{"formula": "Rh₂TlAs₂", "sg": "P4/nmm", "xc": "r2SCAN", "formation energy per atom [eV atom⁻¹]": -0.23}